triclinic C16H20CoMo6N6O22 (#2) was studied in r2SCAN+rVV10, where its nearest-neighbour O–H distance equals 0.97 Å, its nearest-neighbour N–H distance equals 1.02 Å, its nearest-neighbour C–H distance equals 1.08 Å, its nearest-neighbour C–N distance equals 1.34 Å, its first-neighbor distance r(N–N) equals 1.34 Å and its first-neighbor distance r(C–C) equals 1.37 Å.
Within DFT (r2SCAN), monoclinic potassium mercury palladium fluoride (KHgPdF6) (#5) is found to have a nearest-neighbour Pd–F distance of 1.96 Å, a nearest-neighbour Hg–F distance of 2.22 Å and a nearest-neighbour K–F distance of 2.64 Å.
orthorhombic C12H17N4O6P (#31) was studied in r2SCAN+rVV10, where its nearest-neighbour H–O distance equals 0.97 Å, its nearest-neighbour H–N distance equals 1.02 Å, its nearest-neighbour C–H distance equals 1.08 Å, its nearest-neighbour C–O distance equals 1.24 Å, its first-neighbor distance r(C–C) equals 1.38 Å and its nearest-neighbour H–P distance equals 1.41 Å.
MgHfRuRh (F-43m) was studied in DFT (r2SCAN), where its nearest-neighbour Hf–Ru distance equals 2.74 Å, its nearest-neighbour Mg–Rh distance equals 2.74 Å and its nearest-neighbour Mg–Ru distance equals 2.74 Å.
rhombohedral thallium indium oxide (TlInO2) (#166) was studied in DFT (r2SCAN), where its nearest-neighbour In–O distance equals 2.22 Å and its nearest-neighbour Tl–O distance equals 2.86 Å.
Within r2SCAN+rVV10, monoclinic CaGeS2 (#11) is found to have a nearest-neighbour Ge–S distance of 2.49 Å and a nearest-neighbour Ca–S distance of 2.80 Å.
monoclinic potassium cerium uranium sulfide (K2CeU2S6) (#12) was studied in r2SCAN+rVV10, where its nearest-neighbour U–S distance equals 2.76 Å, its nearest-neighbour Ce–S distance equals 2.84 Å and its nearest-neighbour K–S distance equals 3.21 Å.
orthorhombic Ca-La-Mg compound CaLa2Mg2 (#63) was studied in DFT (r2SCAN), where its nearest-neighbour Ca–Mg distance equals 3.42 Å and its nearest-neighbour La–Mg distance equals 3.42 Å.
Within r2SCAN+U, triclinic MgMn6(PO4)6 (#1) is found to have a nearest-neighbour P–O distance of 1.49 Å, a nearest-neighbour Mn–O distance of 1.87 Å and a nearest-neighbour Mg–O distance of 1.95 Å.
orthorhombic Rh-Zn compound RhZn5 (#71) was studied in DFT (r2SCAN), where its first-neighbor distance r(Zn–Zn) equals 2.44 Å and its nearest-neighbour Rh–Zn distance equals 2.62 Å.
monoclinic cesium vanadium selenide (CsV5Se8) (#12) was studied in DFT (r2SCAN), where its nearest-neighbour V–Se distance equals 2.45 Å and its nearest-neighbour Cs–Se distance equals 3.63 Å.
Within DFT (r2SCAN), hexagonal Ca-Y-Rh-Sn compound CaYRh4Sn2 (#187) is found to have a nearest-neighbour Rh–Sn distance of 2.65 Å, a nearest-neighbour Y–Rh distance of 2.90 Å and a nearest-neighbour Ca–Rh distance of 3.07 Å.
Within DFT (r2SCAN), NaBiW2O8 (I-4) is found to have a nearest-neighbour W–O distance of 1.79 Å, a nearest-neighbour Bi–O distance of 2.44 Å and a nearest-neighbour Na–O distance of 2.48 Å.
Bi-IV (#64) was studied in r2SCAN+rVV10, where its first-neighbor distance r(Bi–Bi) equals 3.24 Å.
Within DFT (r2SCAN), monoclinic Pd-Au-Bi compound Pd2Au4Bi3 (#12) is found to have a nearest-neighbour Au–Bi distance of 2.87 Å and a nearest-neighbour Pd–Bi distance of 2.89 Å.
Ba2AuIn12 (P4/nbm) was studied in DFT (r2SCAN), where its first-neighbor distance r(In–In) equals 2.86 Å, its nearest-neighbour Au–In distance equals 2.88 Å and its nearest-neighbour Ba–In distance equals 3.65 Å.
Within DFT (r2SCAN), tetragonal thorium aluminum carbide (Th3Al2C2) (#139) is found to have a nearest-neighbour Al–C distance of 2.05 Å, a nearest-neighbour Th–C distance of 2.47 Å and a nearest-neighbour Th–Al distance of 3.28 Å.
tetragonal barium silver silicide (BaAg3Si) (#129) was studied in DFT (r2SCAN), where its nearest-neighbour Ag–Si distance equals 2.58 Å and its nearest-neighbour Ba–Ag distance equals 3.38 Å.
Ra(OH)Br·2H2O (P4/nmm) was studied in r2SCAN+rVV10, where its nearest-neighbour O–H distance equals 0.96 Å, its nearest-neighbour Ra–O distance equals 2.85 Å and its nearest-neighbour Ra–Br distance equals 3.46 Å.
Within DFT (r2SCAN), La3Cu2Al2 (Immm) is found to have a first-neighbor distance r(Cu–Cu) of 2.59 Å, a nearest-neighbour Cu–Al distance of 2.65 Å and a nearest-neighbour La–Cu distance of 3.13 Å.
Within DFT (r2SCAN), monoclinic calcium promethium uranium nitride (Ca3Pm2UN6) (#12) is found to have a nearest-neighbour U–N distance of 2.22 Å, a nearest-neighbour Pm–N distance of 2.49 Å and a nearest-neighbour Ca–N distance of 2.51 Å.
Rb2Mn(SeO4)2·6H2O (P21/c) was studied in r2SCAN+U, where its nearest-neighbour H–O distance equals 0.98 Å, its nearest-neighbour Se–O distance equals 1.64 Å, its nearest-neighbour Mn–O distance equals 2.14 Å and its nearest-neighbour Rb–O distance equals 2.89 Å.
rhombohedral rubidium lithium lead fluoride (Rb2LiPbF6) (#166) was studied in DFT (r2SCAN), where its nearest-neighbour Li–F distance equals 1.78 Å, its nearest-neighbour Pb–F distance equals 2.07 Å and its nearest-neighbour Rb–F distance equals 2.88 Å.
Within r2SCAN+rVV10, triclinic C13H7ClN2O2 (#2) is found to have a nearest-neighbour C–H distance of 1.08 Å, a nearest-neighbour C–O distance of 1.21 Å, a nearest-neighbour C–N distance of 1.33 Å, a first-neighbor distance r(C–C) of 1.38 Å and a nearest-neighbour C–Cl distance of 1.73 Å.
monoclinic potassium cerium chromium selenide (K2CeCrSe4) (#10) was studied in r2SCAN+rVV10, where its nearest-neighbour Cr–Se distance equals 2.67 Å, its nearest-neighbour Ce–Se distance equals 2.91 Å and its nearest-neighbour K–Se distance equals 3.17 Å.
C6H16N6O6 (P21/c) was studied in r2SCAN+rVV10, where its nearest-neighbour H–O distance equals 0.98 Å, its nearest-neighbour H–N distance equals 1.01 Å, its nearest-neighbour C–O distance equals 1.25 Å and its nearest-neighbour C–N distance equals 1.32 Å.
AcBr2F (R3m) was studied in r2SCAN+rVV10, where its nearest-neighbour Ac–F distance equals 2.52 Å and its nearest-neighbour Ac–Br distance equals 3.21 Å.
Within DFT (r2SCAN), Cu7Ga (Fm-3m) is found to have a first-neighbor distance r(Cu–Cu) of 2.55 Å and a nearest-neighbour Cu–Ga distance of 2.55 Å.
monoclinic sodium protactinium uranium selenide (Na2Pa2USe6) (#12) was studied in r2SCAN+rVV10, where its nearest-neighbour Pa–Se distance equals 2.88 Å, its nearest-neighbour U–Se distance equals 2.93 Å and its nearest-neighbour Na–Se distance equals 2.98 Å.
triclinic C30H24Mo4N6Ni2O14 (#2) was studied in r2SCAN+rVV10, where its nearest-neighbour H–C distance equals 1.08 Å, its nearest-neighbour N–C distance equals 1.34 Å, its first-neighbor distance r(C–C) equals 1.38 Å, its nearest-neighbour Mo–O distance equals 1.72 Å and its nearest-neighbour Ni–O distance equals 1.98 Å.
Within r2SCAN+rVV10, trigonal ordered Cs0.5K0.5CdP (#164) is found to have a nearest-neighbour Cd–P distance of 2.54 Å, a nearest-neighbour K–Cd distance of 3.50 Å and a nearest-neighbour Cs–P distance of 3.81 Å.
orthorhombic Y-Rh-In compound Y5RhIn2 (#55) was studied in DFT (r2SCAN), where its nearest-neighbour Y–Rh distance equals 2.72 Å and its nearest-neighbour Y–In distance equals 3.20 Å.